Calculated properties

According to DFT-PBE, the (10-10) 3R-CuRhO₂ surface (5.3 Å thick film) (remark: doubtful: it includes the strain energy of another functional's geometry) has a surface formation energy of 1.5 J/m^2.

According to DFT-PBEsol, the (111) surface of AuCu3-type YIn3 in Pm-3m (7.9 Å film) has a surface formation energy of 0.9 J/m^2.

At the DFT-PBEsol level, the (10-10) InAlO₃ surface in P6₃/mmc (5.6 Å thick film) shows a surface formation energy of 0.9 J/m^2.

At the DFT-PBE level, the (1 0 0) MoCoSi surface in Pnma (12.1 Å thick film) shows a surface formation energy of 3.1 J/m^2.

At the SevenNet-0 (machine-learned potential) level, the (0 0 1) perovskite BaZrS₃ surface (10.4 Å thick film) shows a surface formation energy of 0.4 J/m^2.

As measured, SrF2 (fluorite, Fm-3m) has a surface energy of 0.42 J/m² (controlled cleavage). At the DFT-PBEsol level, the (010) surface of SrF2 in Pnma (7.5 Å film) shows a surface formation energy of 0.6 J/m^2.

According to DFT (LDA), the (0 0 1) tetragonal rutile VO₂ surface (5.4 Å thick film) has a surface formation energy of 1.5 J/m^2.

At the DFT-PBE level, the (10-10) Au₅CuSn₆ surface in P-3m1 (11.4 Å thick film) shows a surface formation energy of 0.6 J/m^2.

At the PW91 level, the (1 1 0) RuO₂ surface in I4₁/amd (5.4 Å thick film) (remark: doubtful: it includes the strain energy of another functional's geometry) shows a surface formation energy of 1.5 J/m^2.

According to DFT-r2SCAN, the (0 1 0) Na₃In₂CoO₆ surface in C2/m (4.7 Å thick film) has a surface formation energy of 1.5 J/m^2.

At the DFT-PBE level, the (0001) GaAlO₃ surface in R-3 (17.7 Å thick film) (remark: doubtful: it includes the strain energy of another functional's geometry) shows a surface formation energy of 1.0 J/m^2.

At the DFT-PBE level, the (11-20) surface of PbSnSeTe in R3m (8.8 Å film) (remark: doubtful: it includes the strain energy of another functional's geometry) shows a surface formation energy of 0.2 J/m^2.